First-principles data

When Al1 Bi3 S6 (No. 36) is calculated with r2SCAN+rVV10, the computed lowest direct bandgap is 1.97 eV and the computed Eg^SOC is 1.25 eV.